m-HfO2, Ru atom occupying a Hf lattice site (Ru_Hf), charge +1, spin 3/2, about C1 symmetry, nucleus: O with 1 Ru at 1.92 Å and 2 Hf at 2.21 to 2.23 Å, 1.92 Å from the atom with the most spin; r2SCAN on HSE06 geometries; nuclear quadrupole coupling constant of ¹⁷O -4.91 MHz; net unpaired spin inside the atomic Voronoi polyhedron 0.210 electrons